First-principles data

When the MoP (11-20) surface in P-6m2 (9.6 Å thick film) is calculated with DFT (PBEsol), the surface energy σ is 2.75 J/m².
When the (10-10) surface of ReRu in P-3m1 (7.1 Å film) is calculated with DFT-LDA (remark: doubtful: it includes the strain energy of another functional's geometry), the surface energy σ is 3.46 J/m².
We ran DFT (PBEsol) on the ZrOs2 (10-10) surface in P63/mmc (9.0 Å thick film) and found that its surface energy σ is 3.01 J/m².
We ran WC on the (100) surface of MnP-type NiSi in Pnma (7.7 Å film) (remark: doubtful: it includes the strain energy of another functional's geometry) and found that its surface energy σ is 2.40 J/m².
When the Cu4Al (10-11) surface in R-3m (9.0 Å thick film) is calculated with r2SCAN meta-GGA (remark: doubtful: it includes the strain energy of another functional's geometry), the surface energy σ is 1.36 J/m².
When the Ga2AlAs2Sb (11-20) surface in P3m1 (6.2 Å thick film) is calculated with DFT (PBEsol), the surface energy σ is 0.67 J/m².
When the C11b NbSi2 (100) surface in I4/mmm (4.9 Å thick film) is calculated with DFT (PBEsol) (remark: doubtful: it includes the strain energy of another functional's geometry), the surface energy σ is 2.54 J/m².
When the B27-TiB (001) surface (4.5 Å thick film) is calculated with DFT-LDA, the surface energy σ is 3.48 J/m².